W4CoP (P4/mcc), on the lattice of Nb4CoP by PBE -> mean distance to the nearest neighbour 2.577 Å, mean distance from the W site to its 15 nearest neighbours 2.995 Å
ordered InTe₀.₂₅Se₀.₅S₀.₂₅ (P3m1) by PBE+D3(BJ) -> volume 29.8 Å³/atom
CrNiC₂O₆ (R-3) by PBE -> density 3.996 g/cm³, mean distance to the nearest neighbour 1.465 Å, lattice constant a 4.682 Å, lattice constant c 15.15 Å, mean distance from the Cr site to its 6 nearest neighbours 2.088 Å
Si3NbC4 (Cmmm) by r2SCAN -> volume 9.2 Å³/atom
Ru₄RhCoAl₆ intermetallic (P4mm), ε_biax = +0.75% in the (001) plane by PBE -> volume 13.5 Å³/atom
Mg2CdZn2S5 (Imm2) by HSEsol -> calculated band gap 3.10 eV
CoPtPdZn intermetallic (Pmm2), +2% biaxial strain in (100), no Poisson relaxation by PBE -> mean distance to the nearest neighbour 2.682 Å, shortest distance from Pd to its first shell of neighbours 2.712 Å, longest distance from Pd to its first shell of neighbours 2.913 Å
ZnGeN₂ (R3m) by PBE -> lattice constant a 3.221 Å, lattice constant c 15.97 Å, density 5.764 g/cm³, mean distance to the nearest neighbour 1.893 Å
Mg2SSe (P-4m2), -0.8% uniaxial strain along [001] by GW (G₀W₀@PBE) -> calculated smallest direct gap 4.292 eV
FeCoNiPb intermetallic (F-43m) by PET-OMat-S (machine-learned potential) -> lowest optical phonon at the zone centre (negative if imaginary) 105.9 cm⁻¹
K2NiF4 (I4/mmm), +1.12% shear strain between [100] and [001] by PBEsol -> largest spin moment on one atom 1.537 μB, energy relative to the unstrained cell 0.094 meV/atom, shear stress 0.196 GPa; vs experiment: unstrained K2NiF4 (K2NiF4 type, I4/mmm): ordered moment 2 μB (for Ni)
GaBAl₄N₆ (Cm) by LAK -> hole mass (harmonic mean over directions) 0.819 m_e